Calculations on MgNH (space group P4/nmm) (temperature: 300, carriers: electrons, doping: 19) with AMSET in r2SCAN yield an n-type carrier mobility at room temperature computed with AMSET of 375 cm2/V·s, an AMSET-predicted Seebeck coefficient α at room temperature for 10¹⁹ cm⁻³ electron doping of -150 μV K⁻¹ and a (S²σ)_max (n-type, T = 300 K, AMSET) of 4.0 μW/(cm K²). Calculations on RbGaSbH (space group P3m1) (temperature: 300, bands: hse06, carriers: electrons, doping: 19) with AMSET (r2SCAN's bands fitted to HSE06's, with spin-orbit coupling) yield an n-type carrier mobility at room temperature computed with AMSET of 582 cm2/V·s, an AMSET-calculated n-type mobility at room temperature along the axis with the second-highest mobility of 828 cm2/V·s, a fraction of electron scattering due to polar phonons in the pure crystal at room temperature of 93 %, a Fröhlich scattering rate for electrons in the pristine material at room temperature of 29.0 per ps, a μn from AMSET at room temperature and 10¹⁹ electrons/cm³ of 514 cm2/V·s and an electrical conductivity at an electron concentration of 10¹⁹ cm⁻³ and 300 K (AMSET) of 823 S/cm. Calculations on Ba2MgCdTe4 (space group Pmc2_1) (temperature: 300, bands: hse06, carriers: electrons, doping: 19) with AMSET (r2SCAN's bands fitted to HSE06's, with spin-orbit coupling) yield an n-type carrier mobility at room temperature computed with AMSET of 26 cm2/V·s, an AMSET-calculated n-type mobility at room temperature along the axis with the second-highest mobility of 26 cm2/V·s, a fraction of electron scattering due to polar phonons in the pure crystal at room temperature of 100 %, a Fröhlich scattering rate for electrons in the pristine material at room temperature of 166.2 per ps, a μn from AMSET at room temperature and 10¹⁹ electrons/cm³ of 68 cm2/V·s and an electrical conductivity at an electron concentration of 10¹⁹ cm⁻³ and 300 K (AMSET) of 109 S/cm. With AMSET in r2SCAN, we obtain for NaZn2ScO4 (space group R-3m) (temperature: 300, carriers: electrons, doping: 19) an n-type carrier mobility at room temperature computed with AMSET of 145 cm2/V·s and an AMSET-predicted Seebeck coefficient α at room temperature for 10¹⁹ cm⁻³ electron doping of -138 μV K⁻¹. With AMSET in r2SCAN, we obtain for Ruddlesden-Popper Ba2SnO4 (space group I4/mmm) (temperature: 300, carriers: electrons, doping: 19) an n-type carrier mobility at room temperature computed with AMSET of 52 cm2/V·s, an AMSET-predicted Seebeck coefficient α at room temperature for 10¹⁹ cm⁻³ electron doping of -149 μV K⁻¹ and a (S²σ)_max (n-type, T = 300 K, AMSET) of 3.1 μW/(cm K²). Calculations on Cd3ZnTe4 (space group I-42m) (temperature: 300, bands: hse06, carriers: electrons, doping: 19) with AMSET (r2SCAN's bands fitted to HSE06's, with spin-orbit coupling) yield an n-type carrier mobility at room temperature computed with AMSET of 608 cm2/V·s, an AMSET-calculated n-type mobility at room temperature along the axis with the second-highest mobility of 602 cm2/V·s, a fraction of electron scattering due to polar phonons in the pure crystal at room temperature of 97 %, a Fröhlich scattering rate for electrons in the pristine material at room temperature of 25.5 per ps, a μn from AMSET at room temperature and 10¹⁹ electrons/cm³ of 553 cm2/V·s and an electrical conductivity at an electron concentration of 10¹⁹ cm⁻³ and 300 K (AMSET) of 887 S/cm. Calculations on LaSnSbO6 (space group P312) (temperature: 300, carriers: electrons, doping: 19) with AMSET in r2SCAN yield an n-type carrier mobility at room temperature computed with AMSET of 38 cm2/V·s, an AMSET-predicted Seebeck coefficient α at room temperature for 10¹⁹ cm⁻³ electron doping of -167 μV K⁻¹ and a (S²σ)_max (n-type, T = 300 K, AMSET) of 3.2 μW/(cm K²). With AMSET (r2SCAN's bands fitted to HSE06's, with spin-orbit coupling), we obtain for Mg2GeO4 (space group P4_122) (temperature: 300, bands: hse06, carriers: electrons, doping: 19) an n-type carrier mobility at room temperature computed with AMSET of 249 cm2/V·s, an AMSET-calculated n-type mobility at room temperature along the axis with the second-highest mobility of 253 cm2/V·s, a fraction of electron scattering due to polar phonons in the pure crystal at room temperature of 93 %, a Fröhlich scattering rate for electrons in the pristine material at room temperature of 18.0 per ps, a μn from AMSET at room temperature and 10¹⁹ electrons/cm³ of 112 cm2/V·s and an electrical conductivity at an electron concentration of 10¹⁹ cm⁻³ and 300 K (AMSET) of 179 S/cm.